DFT results

PBEsol predicts that a periodically repeated stack of (001)-oriented TiO₂ and SiO₂ layers on a common anatase lattice (period of 1 + 1 cation planes, relaxed to zero stress, I4̄m2 symmetry, axes a ≤ b referred to the ideal anatase cell) (remark: not checked against measurements) has a lattice constant a of 3.596 Å, a lattice constant b of 3.596 Å, a lattice constant c of 9.320 Å and a volume per formula unit of 30.13 Å³.
PBE0-D3(BJ)//ωB97X-D3(BJ) predicts that the gas-phase dissociative electron attachment e⁻ + MeN=CH2 → H2CN⁻ + CH3 (parent molecule: N-methylmethanimine) (remark: not checked against measurements) has a thermochemical threshold energy at 0 K of 2.61 eV.
r2SCAN+rVV10 predicts that a free-standing (11-20) film of 8 cation layers cut from wurtzite (P63mc) ZnO (bare) (remark: not checked against measurements) has a spacing between cation layers 1 and 2 (counted from the surface, mean of both faces) of 1.335 Å, a spacing between cation layers 2 and 3 (counted from the surface, mean of both faces) of 1.694 Å, a spacing between cation layers 3 and 4 (counted from the surface, mean of both faces) of 1.581 Å and a spacing between cation layers 4 and 5 (counted from the surface, mean of both faces) of 1.644 Å.
r2SCAN+rVV10 predicts that a lone niobium (Nb) atom on free-standing monolayer h-BN with a six-atom vacancy cluster forming one ring (remark: this method missed its lab check) has a binding energy (at its deepest site, against the free atom, positive if bound) of 7.24 eV, an energy relative to bulk Nb (at its deepest site) of -0.48 eV and an energy relative to an adatom on the pristine sheet (at its deepest site) of -6.32 eV.
transition-state theory on r2SCAN+rVV10 gives the reaction O-H* + HfCp2Cl2 → O-Hf(C5H5)Cl2* + CpH (HfCp2Cl2 = dichlorobis(cyclopentadienyl)hafnium) at a full inhibitor layer of butanethiol (bound by BuSH + OH* → C4H9S* + H2O; 3.3 per nm²) on amorphous HfO2 with 6.7 OH per nm² (1.19 nm² cell, gas at 10 Pa) (remark: not checked against measurements; a surface atom is drawn up, over an unknown barrier; from a constrained structure, not a true saddle; one patch of a glass that a learned potential made; with estimated vibrations) a log10 of the net rate per site in s⁻¹, ignoring competing reactions (150 °C) of -20.4, a log10 of the net rate per site in s⁻¹, ignoring competing reactions (250 °C) of -16.9 and a log10 of the net rate per site in s⁻¹, ignoring competing reactions (350 °C) of -14.5.
scalar-relativistic CCSD(T) predicts that a single gas-phase pair of neutral K and Ca atoms (zero of energy at infinitely separated atoms, lowest electronic state obtained) (remark: not checked against measurements) has an interaction energy (3 Å apart) of 0.710 eV, an interaction energy (3.25 Å apart) of 0.326 eV, an interaction energy (3.5 Å apart) of 0.092 eV and an interaction energy (3.75 Å apart) of -0.033 eV.
optB88-vdW//rev-vdW-DF2 gives an adlayer of N(CH3)2 on Al/Ni-terminated NiAl(110) (0.94 nm² cell) (remark: not checked against measurements) a mean formation energy per adsorbate (1.1 per nm², against CH4(g), NH3(g) and H2(g)) of 1.35 eV, a mean formation energy per adsorbate (2.1 per nm², against CH4(g), NH3(g) and H2(g)) of 1.40 eV, a mean formation energy per adsorbate (3.2 per nm², against CH4(g), NH3(g) and H2(g)) of 1.42 eV, a mean formation energy per adsorbate (4.3 per nm², against CH4(g), NH3(g) and H2(g)) of 1.44 eV and a mean formation energy per adsorbate (5.3 per nm², against CH4(g), NH3(g) and H2(g)) of 1.56 eV.
rev-vdW-DF2//r2SCAN+rVV10 predicts that the etch step (*O)3Sn(OH) + HF(g) → (*O)3SnF + H2O(g) (HF replacing OH; Sn in place of the reacting Si atom) on (101)-oriented α-cristobalite SiO₂ with 4.9 single surface silanol groups per square nanometer (simulation cell of 1.63 nm²) (remark: r2SCAN+rVV10 missed its lab check on barriers; a higher saddle may lie on the way; the saddle covers only a later part of the step; the saddle covers only part of the step) has a reverse barrier (from the adsorbed products) of 0.12 eV.
optB88-vdW on rev-vdW-DF2 geometries gives an ordered monolayer of the phosphonic acid C6H6F9O3P (R-PO(OH)2 → RPO3H* + ½ H2, R = 1H,1H,2H,2H-perfluorohexyl) on Mo(110) (clean surface) (coverage 2.86 molecules nm⁻², 1 per surface cell) (remark: this kind of calculation missed its lab check; such changes were mostly too negative; noisy by about 0.05 eV) a change in work function on coating of -0.76 eV.
PBEsol gives the bcc Mo(110) / 7.1 N atoms per nm² / bcc W(110) junction (from bottom to top, strain no more than 0.3%, close-packed rows aligned) (remark: the same calculation in r2SCAN missed its lab check; an idealized interface) a work of separation (at the weakest cut) of 4.49 J/m².
r2SCAN-D4//ωB97X-D3(BJ) predicts that the reaction TaI₄(g) + e⁻ → TaI₃⁺(g) + I(g) + 2e⁻ (remark: not checked against measurements; includes a large, rough spin-orbit shift) has a thermochemical threshold energy at 0 K of 10.07 eV.
r2SCAN+rVV10 gives the reaction Si2H6(g) + Cl* → SiH3* + SiH3Cl(g) (exchange with a surface group; the two bonds swap partners) at a surface Si atom on Cl-covered Si(111) (1.15 nm² cell) a length of the new Si-Si bond in the product of 2.37 Å.
ωB97X-D3(BJ) predicts that gaseous SeO (name: selenium monoxide) has a Se-O distance of 1.630 Å.
r2SCAN+rVV10//rev-vdW-DF2 gives MoO(OH)Cl₂(ads) → MoO₂Cl₂(ads) + H(ads) on Si-terminated Mo₃Si(110) (remark: this method puts whole depositions too far uphill) a reaction energy (each species adsorbed separately) of 0.07 eV.
r2SCAN on HSE06 geometries predicts that a substitutional Cu dopant in cubic diamond (C) (charge -1, spin 1, about C2v symmetry, nucleus: C with 4 C at 1.54 to 1.56 Å, 2.86 Å from the atom with the most spin, mean of 2 alike) has a net spin on the atom (in its Voronoi cell) of 0.009 electrons.
PBE0-D3(BJ)//ωB97X-D3(BJ) gives gaseous SnH3(CF3) (name: trihydrido(trifluoromethyl)tin) (remark: not checked against measurements) a vertical ionization energy of 11.11 eV, an adiabatic ionization energy of 9.73 eV, an adiabatic electron affinity of 0.29 eV and an anion vertical detachment energy of 1.90 eV.